When gaseous Si2H4⁻ (doublet, anion of: disilene) is calculated with ωB97X-D3(BJ), the Hirshfeld charge on each SiH$_2$ group is -0.50 e and the ρ$_{spin}$ per SiH$_2$ group (Hirshfeld) is 0.50.